Q: What does r²SCAN give for a Si dangling bond (backed by two Si and one Ge, a centre of the Pb family) near the interface of SiO2 on fully strained Si0.5Ge0.5(001) (a∥ = a_Si) (0.9 Å into the Si0.5Ge0.5 from interface 1, total charge 0, reaction: Si-H + HF → Si-F + H2) (remark: one path at one site in one model; not checked against measurements)?
A: The E_rel of the initial state (ref. charge-neutral passivated site alone and free HF) is -0.35 eV, the ETS − [E(neutral passivated site) + E(HF, gas)] is 1.17 eV and the ΔE(∞), reactants and products each at infinite separation is -0.99 eV.